DFT results

LDA gives a neutral V_S center (5-fold site) in covellite CuS (P6_3/mmc, #194) (36-atom cell, S-rich) (remark: doubtful: it includes the strain energy of another functional's geometry) a defect formation energy of 4.0 eV. r²SCAN gives a neutral Hf vacancy in Ti3HfCN3 (R3m) (under +4.5% of biaxial strain in the (0001) plane, 32-atom cell, from the pure elements) a defect formation energy of 3.2 eV. PBE gives a neutral V_Sb center in RuSbAs (Pmn2_1, #31) (under -1% of biaxial strain in the (010) plane (on the ordered crystal's own axes), 24-atom cell, from the pure elements) a defect formation energy of 2.4 eV. PBEsol gives a neutral Ti_i center in TiZr2HfO8 (I-4, #82) (24-atom cell, from the pure elements) a defect formation energy of 1.0 eV. MACE-MPA-0 (machine-learned potential) predicts that a neutral Mo-on-Ti antisite in TiMoS4 (P-6m2) (24-atom cell, from the pure elements) (remark: doubtful: it includes the strain energy of another functional's geometry) has a defect formation energy of 0.4 eV. r2SCAN+rVV10 predicts that a neutral O_i center in SnZrS2Se2 (Pm, #6) (24-atom cell, from the pure elements) (remark: doubtful: it includes the strain energy of another functional's geometry) has a defect formation energy of -2.1 eV. PBEsol gives a neutral Sn_Si center in GeSiCSn (R3m, #160) (28-atom cell, from the pure elements) a defect formation energy of 1.3 eV. LDA gives a neutral V_O center (site 1 of 4) in Zn3CdO4 (P3m1, #156) (32-atom cell, from the pure elements) (remark: doubtful: it includes the strain energy of another functional's geometry) a defect formation energy of 4.6 eV. PBE gives a neutral Nb_Ta center in NbTaC (P3m1, #156) (27-atom cell, from the pure elements) a defect formation energy of 0.1 eV. MACE-MPA-0 (machine-learned potential) predicts that a neutral H_i center in α-Ga2O3 (40-atom cell, Ga-rich) has a defect formation energy of 0.4 eV. LAK gives a neutral In_i center in Al2GaInP4 (Pm, #6) (32-atom cell, from the pure elements) (remark: doubtful: it includes the strain energy of another functional's geometry) a defect formation energy of 4.6 eV. PET-OMAD-S+D3(BJ) (machine-learned potential) gives a neutral Te_Sb center (site 2 of 4) in Sb4Se3Te3 (P1, #1) (30-atom cell, from the pure elements) a defect formation energy of 0.7 eV. PBEsol predicts that a neutral V_Si center (next to 3 C) in SiC (Amm2, #38) (under +3% of biaxial strain in the (001) plane (on the ordered crystal's own axes), 32-atom cell, Si-rich) has a defect formation energy of 4.5 eV. MACE-MPA-0 (machine-learned potential) predicts that a neutral Co vacancy in HfMoCo4 (F-43m) (24-atom cell, from the pure elements) has a defect formation energy of 1.7 eV. r2SCAN+rVV10 predicts that a neutral H_i center in demicheleite-(Cl) (BiSCl) (24-atom cell, from the pure elements) (remark: doubtful: it includes the strain energy of another functional's geometry) has a defect formation energy of 1.3 eV. PBE predicts that a neutral Ba vacancy in Ba2TiPbO6 (P4mm) (30-atom cell, from the pure elements) (remark: doubtful) has a defect formation energy of 8.5 eV. MACE-MPA-0+D3(BJ) (machine-learned potential) predicts that a neutral Cd_As center in chalcopyrite SnCdAs2 (32-atom cell, from the pure elements) has a defect formation energy of 1.1 eV. PET-MAD-S 1.6 (machine-learned potential) gives a neutral H_i center in HfTi2CN2 (I4/mmm, #139) (30-atom cell, from the pure elements) a defect formation energy of 1.6 eV. PBEsol gives a neutral V_Zn center (next to 3 S and 1 Se) in Zn2SSe (R3m, #160) (28-atom cell, from the pure elements) a defect formation energy of 3.6 eV. PBEsol gives a neutral Cd vacancy (site 3 of 3) in PbCdTe2 (P1) (24-atom cell, from the pure elements) a defect formation energy of 1.5 eV. PBEsol predicts that a neutral As vacancy in In2Al2P3As (P1) (under +0.5% of biaxial strain in the (001) plane (on the ordered crystal's own axes), 32-atom cell, from the pure elements) has a defect formation energy of 3.3 eV. PBE gives a neutral Si-on-Pt antisite (4-fold site) in Pt2Si (P31m) (27-atom cell, Pt-rich) (remark: doubtful: it includes the strain energy of another functional's geometry) a defect formation energy of 4.1 eV. PET-MAD-S 1.6 (machine-learned potential) gives a neutral Cu vacancy in SrCuSb (P63/mmc) (24-atom cell, from the pure elements) a defect formation energy of 0.4 eV. LDA gives a neutral In_Ga center in Al2GaInN4 (Pm, #6) (32-atom cell, from the pure elements) (remark: doubtful: it includes the strain energy of another functional's geometry) a defect formation energy of 1.5 eV. MACE-MPA-0 (machine-learned potential) gives a neutral Zr-on-Ti antisite in Pb2ZrTiO6 (Imm2) (40-atom cell, from the pure elements) a defect formation energy of -0.5 eV. PET-MAD-S 1.6+D3(BJ) (machine-learned potential) gives a neutral S vacancy (site 2 of 6) in InSb3S6 (Cm) (30-atom cell, from the pure elements) a defect formation energy of 1.6 eV. PET-OMat-S (machine-learned potential) predicts that a neutral Se-on-S antisite (site 3 of 3) in Pb3S2Se (P-1) (36-atom cell, from the pure elements) has a defect formation energy of 0.0 eV. SevenNet-0 (machine-learned potential) gives a neutral C vacancy (next to 1 Ga and 3 V) in GaVC2 (R3m) (28-atom cell, from the pure elements) a defect formation energy of 0.4 eV. PET-MAD-S 1.6 (machine-learned potential) predicts that a neutral Se vacancy (next to 3 Bi and 3 Sb) in a sheet of BiSbSe3 (35-atom cell, from the pure elements) has a defect formation energy of 2.0 eV. PBEsol predicts that a neutral In_Al center in AlGaInScN4 (P2/m, #10) (32-atom cell, from the pure elements) has a defect formation energy of 3.4 eV. SevenNet-0 (machine-learned potential) gives a neutral O_i center in In4As3P (P-43m, #215) (32-atom cell, from the pure elements) a defect formation energy of -1.2 eV. MACE-MPA-0 (machine-learned potential) gives a neutral N vacancy (next to 1 Na, 2 Sc and 4 Zn) in NaScZn4N4 (P2/m) (30-atom cell, from the pure elements) a defect formation energy of 1.5 eV.